compound	symmetry	case	functional	result
RuCo2Cu	I-4m2	(100) surface, 5.3 Å film	PBEsol	net magnetization 1.17 μB per atom
AuCu5(100) surface	Cmmm	11.0 Å film	PBEsol	work function Φ 4.80 eV